First-principles data

[r²SCAN+rVV10] CdF2 (111), ligand transfer F* + TiCl4 → Cl* + TiFCl3, which hands Cl to a top Cd atom (originally bonded to 7 F), 1.50 nm² surface cell (remark: not checked against measurements): lowest bound-state energy found, referenced to the separated reactants = -2.39 eV, ΔE_r from the lowest-energy bound state found to the separated products = 1.41 eV
[r²SCAN+rVV10] (010) surface of fluorinated β-Ga2O3, 11.6 F atoms/nm², ligand transfer F* + SnCl4 → Cl* + SnFCl3, which hands Cl to a top Ga atom (originally bonded to 3 F and 2 O), 1.37 nm² surface cell (remark: not checked against measurements; the surface is metastable, as it has a lower form): lowest bound-state energy found, referenced to the separated reactants = -1.93 eV, ΔE_r from the lowest-energy bound state found to the separated products = 1.87 eV
[rev-vdW-DF2//r²SCAN+rVV10] glassy GaF3, ligand transfer F* + TiCl4 → Cl* + TiFCl3, which hands Cl to a top Ga atom (originally bonded to 5 F), 1.39 nm² surface cell (remark: not checked against measurements; one site of one small amorphous model): lowest bound-state energy found, referenced to the separated reactants = -1.91 eV, ΔE_r from the lowest-energy bound state found to the separated products = 1.32 eV
[rev-vdW-DF2//r²SCAN+rVV10] glassy AlOF, ligand transfer F* + SiCl(CH3)3 → Cl* + SiF(CH3)3, which hands Cl to a top Al atom (originally bonded to 4 F and 2 O), 1.39 nm² surface cell (remark: not checked against measurements; one site of one small amorphous model; the starting site has a lower form): lowest bound-state energy found, referenced to the separated reactants = -1.44 eV, ΔE_r from the lowest-energy bound state found to the separated products = 1.40 eV
[ωB97M-V//r²SCAN+rVV10] amorphous HfO2 with 6.7 F per nm², ligand transfer F* + SiCl(CH3)3 → Cl* + SiF(CH3)3, which hands Cl to a top Hf atom (originally bonded to 5 F and 1 O), 1.19 nm² cell (remark: not checked against measurements; one patch of a glass that a learned potential made; the surface is metastable, as it has a lower form): lowest bound-state energy found, referenced to the separated reactants = -1.32 eV, ΔE_r from the lowest-energy bound state found to the separated products = 1.17 eV